When a single Co adatom on one layer of pseudomorphic Zn on Cu(111) is calculated with r2SCAN+rVV10 (remark: this method missed its lab check on metal adatoms; the added element's arrangement is assumed), the adsorption energy from the free atom (negative if bound) is -2.733 eV.

When a single Ir atom adsorbed on Ru(0001) is calculated with RPBE (remark: the same calculation in r2SCAN+rVV10 missed its lab check on metal adatoms), the adsorption energy from the free atom (negative if bound) is -5.426 eV.